Computed values

Within r²SCAN, Ag2GaBS4 (I-4) (temp. 300 K) is found to have a 50% thermal conductivity accumulation frequency at 100 nm grain size of 43 cm-1 and a 90% thermal conductivity accumulation frequency at 100 nm grain size of 175 cm-1. CaCuN (P42/mmc) (temp. 600 K) was studied in r²SCAN, where its 50% thermal conductivity accumulation frequency at 100 nm grain size equals 129 cm-1 and its 90% thermal conductivity accumulation frequency at 100 nm grain size equals 244 cm-1.